At the r2SCAN-D4//ωB97X-D3(BJ) level, gaseous IrHCl2 (name: dichlorohydridoiridium) (remark: not checked against measurements) shows an IE_v of 9.48 eV, a first adiabatic ionization energy of 9.45 eV, a vertical electron affinity of 2.56 eV, an EA_adiab of 2.70 eV and an anion VDE of 2.86 eV.

At the r2SCAN-D4//ωB97X-D3(BJ) level, gaseous CuF(NH2) (name: amidofluorocopper) (remark: not checked against measurements) shows an IE_v of 10.13 eV.

At the ωB97M-V//ωB97X-D3(BJ) level, gaseous Ru(OH) (name: hydroxoruthenium) (remark: not checked against measurements) shows an IE_v of 7.80 eV and a first adiabatic ionization energy of 7.68 eV.

According to ωB97M-V//ωB97X-D3(BJ), gaseous MoOF (name: fluorooxomolybdenum) (remark: not checked against measurements) has an IE_v of 8.54 eV, a first adiabatic ionization energy of 8.39 eV, a vertical electron affinity of 1.33 eV, an EA_adiab of 1.38 eV and an anion VDE of 1.42 eV.

According to B2GP-PLYP-D3(BJ)//ωB97X-D3(BJ), gaseous SeBr (name: selenium monobromide) (remark: not checked against measurements) has an IE_v of 9.10 eV, a first adiabatic ionization energy of 9.05 eV, a vertical electron affinity of 2.26 eV, an EA_adiab of 2.39 eV and an anion VDE of 2.45 eV.

According to PBE0-D3(BJ)//ωB97X-D3(BJ), gaseous WF3 (name: tungsten trifluoride) (remark: not checked against measurements; a ground state's spin is unsure) has an IE_v of 9.12 eV, a vertical electron affinity of 1.09 eV and an EA_adiab of 1.09 eV.

According to ωB97M-V//ωB97X-D3(BJ), gaseous TaCl4(OAc) (name: (acetato)tetrachlorotantalum) (remark: not checked against measurements) has an IE_v of 11.12 eV, a first adiabatic ionization energy of 9.99 eV, a vertical electron affinity of 2.19 eV, an EA_adiab of 2.48 eV and an anion VDE of 2.79 eV.

According to r2SCAN-D4//ωB97X-D3(BJ), gaseous AcOEt (name: ethyl acetate) (remark: this method's mean absolute error is over its lab check's limit) has an IE_v of 9.99 eV.

At the ωB97M-V//ωB97X-D3(BJ) level, gaseous CrO2(NH2)2 (name: diamidodioxochromium) (remark: not checked against measurements; the double hybrid and the other functionals disagree; a structure keeps a stray imaginary mode; spin-contaminated) shows an IE_v of 9.39 eV and a first adiabatic ionization energy of 9.21 eV.

According to PBE0-D3(BJ)//ωB97X-D3(BJ), gaseous CF2I (name: difluoroiodomethyl radical) (remark: not checked against measurements) has an IE_v of 9.27 eV, a vertical electron affinity of 0.85 eV, an EA_adiab of 2.26 eV and an anion VDE of 3.29 eV.

At the PBE0-D3(BJ)//ωB97X-D3(BJ) level, gaseous Ru(iPrCp) (name: (isopropylcyclopentadienyl)ruthenium) shows an IE_v of 5.54 eV.

At the CCSD(T)//ωB97X-D3(BJ) level, gaseous Ga(NH3) (name: amminegallium) (remark: not checked against measurements) shows an IE_v of 4.97 eV, a first adiabatic ionization energy of 4.97 eV, an AEA (anion consists of loosely bound fragments) of 0.12 eV and a vertical detachment energy (VDE) of the anion as a loosely bound fragment complex of 0.43 eV.

At the B2GP-PLYP-D3(BJ)//ωB97X-D3(BJ) level, gaseous BS (name: boron monosulfide) (remark: not checked against measurements) shows an IE_v of 11.29 eV, a first adiabatic ionization energy of 11.10 eV, a vertical electron affinity of 2.09 eV and an anion VDE of 2.29 eV.

According to CCSD(T)//ωB97X-D3(BJ), gaseous SiHCl (name: chlorosilylene) has an IE_v of 9.53 eV, a first adiabatic ionization energy of 9.17 eV and an EA_adiab of 1.13 eV.

At the CCSD(T)//ωB97X-D3(BJ) level, gaseous BMe2(NEtMe) (name: (ethylmethylamino)dimethylborane) shows an IE_v of 8.97 eV.

At the r2SCAN-D4//ωB97X-D3(BJ) level, gaseous PhNO2 (name: nitrobenzene) (remark: this method's mean absolute error is over its lab check's limit) shows an IE_v of 9.80 eV and an EA_adiab of 1.20 eV.

According to ωB97M-V//ωB97X-D3(BJ), gaseous Rh(OH)2 (name: dihydroxorhodium) (remark: not checked against measurements) has an IE_v of 9.39 eV, a vertical electron affinity of 1.70 eV, an EA_adiab of 1.94 eV and an anion VDE of 2.14 eV.

At the CCSD(T)//ωB97X-D3(BJ) level, gaseous MoFCl2 (name: dichlorofluoromolybdenum) (remark: not checked against measurements) shows an IE_v of 9.35 eV, a first adiabatic ionization energy of 9.11 eV, a vertical electron affinity of 1.43 eV, an EA_adiab of 2.15 eV and an anion VDE of 2.93 eV.

According to ωB97M-V//ωB97X-D3(BJ), gaseous Mo(NtBu)2H (name: bis(tert-butylimido)hydridomolybdenum) (remark: not checked against measurements) has an IE_v of 7.08 eV and a first adiabatic ionization energy of 6.64 eV.

According to ωB97M-V//ωB97X-D3(BJ), gaseous Mo(OMe) (name: methoxomolybdenum) (remark: not checked against measurements) has an IE_v of 7.23 eV, a first adiabatic ionization energy of 7.11 eV, a vertical electron affinity of 0.68 eV, an EA_adiab of 0.74 eV and an anion VDE of 0.75 eV.

According to ωB97M-V//ωB97X-D3(BJ), gaseous V(O)Me2 (name: dimethyloxovanadium) (remark: not checked against measurements) has an IE_v of 8.55 eV, a first adiabatic ionization energy of 8.16 eV, a vertical electron affinity of 0.91 eV, an EA_adiab of 1.67 eV and an anion VDE of 2.01 eV.

According to B2GP-PLYP-D3(BJ)//ωB97X-D3(BJ), gaseous Ti(OEt) (name: ethoxotitanium) (remark: not checked against measurements; a ground state's spin is unsure) has an IE_v of 6.14 eV, a first adiabatic ionization energy of 5.89 eV, a vertical electron affinity of 0.63 eV and an EA_adiab of 0.72 eV.

According to PBE0-D3(BJ)//ωB97X-D3(BJ), gaseous GaCl2(NHtBu) (name: (tert-butylamido)dichlorogallium) has an IE_v of 8.96 eV.

According to r2SCAN-D4//ωB97X-D3(BJ), gaseous HfEtCl (name: chloro(ethyl)hafnium) (remark: not checked against measurements; the spin-orbit correction may lower a closed shell slightly too much) has an IE_v of 7.04 eV, a first adiabatic ionization energy (cation relaxes to a rearranged structure) of 6.37 eV, a vertical electron affinity of 0.73 eV and an EA_adiab of 0.79 eV.